{"compound": "gaseous GeCl3(NHtBu)", "system": "name: (tert-butylamino)trichlorogermane", "method": "G0W0@ωB97X-D3(BJ)//ωB97X-D3(BJ)", "remark": "not checked against measurements", "ionization energy of occupied level 16, counted from the highest, degenerate levels grouped [eV]": 22.8, "ionization energy of occupied level 17, counted from the highest, degenerate levels grouped [eV]": 24.7, "ionization energy of occupied level 18, counted from the highest, degenerate levels grouped [eV]": 25.0, "ionization energy of occupied level 19, counted from the highest, degenerate levels grouped [eV]": 26.1, "ionization energy of occupied level 20, counted from the highest, degenerate levels grouped [eV]": 28.1}